Task: estimate the r2SCAN+rVV10 result for AsSbTe₃ (space group C2/m).
Answer: ρ 6.19 g/cm^3, E_hull (compound itself excluded from the hull) -2 meV atom⁻¹ and E_coh per atom 2.74 eV/atom